C in #227, Au_C, charge 0, spin 3/2, about Td symmetry, nucleus: C with 4 C at 1.49 to 1.56 Å, 2.59 Å from the atom with the most spin, mean of 12 alike by r²SCAN on HSE06 geometries -> N↑ − N↓ in the atom's Voronoi cell 0.007 electrons
monoclinic HfO2 in #14, N_O-Li_i, charge -1, spin 1/2, on the O site with 4 Hf at a mean 2.20 Å, about C1 symmetry, nucleus: O with 4 Hf at 2.10 to 2.27 Å, 2.22 Å from the atom with the most spin by r²SCAN on HSE06 geometries (remark: this charge is never the stable one) -> N↑ − N↓ in the atom's Voronoi cell 0.079 electrons